DFT results

Crystal; System; Theory; Remark; Result
Ir interstitial in a-Al2O3; total charge 0, sample mean over the set of cells; r2SCAN meta-GGA; "not checked against measurements; a learned potential made the glass; a lower path may be missing"; barrier to migrate 10 Å from its lowest site 2.93 eV
SiMe3(NHSiMe3) adsorbed on fluorinated monoclinic ZrO2(-111), with 18.0 F per nm²; coverage 0.75 × 10¹⁴ cm⁻², molecular state; rev-vdW-DF2//r2SCAN+rVV10; "not checked against measurements; the surface is metastable, as it has a lower form; a bond of the surface opens"; adsorption energy (negative if bound) -0.75 eV
gaseous GaCp; name: (cyclopentadienyl)gallium; ωB97M-V//ωB97X-D3(BJ); -; "C 2p share of the orbital emptied by vertical ionization 90 %; Ga 4p share of the orbital emptied by vertical ionization 7 %; root-mean-square radius of the orbital emptied by vertical ionization 1.7 Å"
5-layer stack of WSe2 in AbA BcB CbC BcB CbC stacking; stacking written from the bottom layer up, anion sites capitalized; r2SCAN+rVV10; not checked against measurements; "conduction band minimum relative to the vacuum above (at 0.53 of the way from Γ to K) -3.850 eV; share of the conduction band minimum on layer 1 from the bottom 8 %; share of the conduction band minimum on layer 2 from the bottom 22 %; share of the conduction band minimum on layer 3 from the bottom 34 %; share of the conduction band minimum on layer 4 from the bottom 27 %; share of the conduction band minimum on layer 5 from the bottom 10 %"